Simulation summary

Sc3TeS (P21/m) | DFT-r2SCAN | states at the Fermi level per eV per atom of its element (Sc 3d): 0.95 | states at the Fermi level per eV per atom of its element (Te 5s): 0.004 | states at the Fermi level per eV per atom of its element (Te 5p): 0.039 | states at the Fermi level per eV per atom of its element (S 3p): 0.036
Pa2F9 (I-43m) | DFT-r2SCAN | states at the Fermi level per eV per atom of its element (Pa 6d): 0.016 | states at the Fermi level per eV per atom of its element (Pa 5f): 3.37 | states at the Fermi level per eV per atom of its element (F 2p): 0.035
Mg4RhGa (C2/c) | DFT-r2SCAN | states at the Fermi level per eV per atom of its element (Rh 4d): 0.48 | states at the Fermi level per eV per atom of its element (Ga 4s): 0.048 | states at the Fermi level per eV per atom of its element (Ga 4p): 0.73
Pd3Au2In2 (R-3m) | DFT-r2SCAN | states at the Fermi level per eV per atom of its element (Pd 4d): 0.23 | states at the Fermi level per eV per atom of its element (Au 5d): 0.085 | states at the Fermi level per eV per atom of its element (In 5s): 0.087 | states at the Fermi level per eV per atom of its element (In 5p): 0.38
CoNiIr4 (Cmc21) | DFT-r2SCAN | states at the Fermi level per eV per atom of its element (Co 3d): 1.13 | states at the Fermi level per eV per atom of its element (Ni 3d): 1.14 | states at the Fermi level per eV per atom of its element (Ir 5d): 1.00
NbIr4Al3 (P4/mmm) | DFT-r2SCAN | states at the Fermi level per eV per atom of its element (Nb 4d): 0.65 | states at the Fermi level per eV per atom of its element (Ir 5d): 0.18 | states at the Fermi level per eV per atom of its element (Al 3p): 0.066
Ba3Mg4Ge4 (Immm) | DFT-r2SCAN | states at the Fermi level per eV per atom of its element (Ba 5d): 0.11 | states at the Fermi level per eV per atom of its element (Ge 4s): 0.008 | states at the Fermi level per eV per atom of its element (Ge 4p): 0.075
ScHf5Fe4 (P4/mmm) | DFT-r2SCAN | states at the Fermi level per eV per atom of its element (Sc 3d): 0.39 | states at the Fermi level per eV per atom of its element (Hf 5d): 0.34 | states at the Fermi level per eV per atom of its element (Fe 3d): 0.22
Ca3Zn2Ga4 (C2/m) | DFT-r2SCAN | states at the Fermi level per eV per atom of its element (Ca 3d): 0.32 | states at the Fermi level per eV per atom of its element (Zn 3d): 0.010 | states at the Fermi level per eV per atom of its element (Ga 4s): 0.016 | states at the Fermi level per eV per atom of its element (Ga 4p): 0.40
Ta2CTe2 (P-3m1) | r2SCAN+rVV10 | states at the Fermi level per eV per atom of its element (Ta 5d): 0.28 | states at the Fermi level per eV per atom of its element (C 2p): 0.023 | states at the Fermi level per eV per atom of its element (Te 5s): 0.004 | states at the Fermi level per eV per atom of its element (Te 5p): 0.12
Zr12Co5Bi (Immm) | DFT-r2SCAN | states at the Fermi level per eV per atom of its element (Zr 4d): 0.78 | states at the Fermi level per eV per atom of its element (Co 3d): 0.39 | states at the Fermi level per eV per atom of its element (Bi 6s): 0.022 | states at the Fermi level per eV per atom of its element (Bi 6p): 0.16
MgRh2Bi4 (R-3m) | r2SCAN+rVV10 | states at the Fermi level per eV per atom of its element (Rh 4d): 0.53 | states at the Fermi level per eV per atom of its element (Bi 6s): 0.046 | states at the Fermi level per eV per atom of its element (Bi 6p): 0.42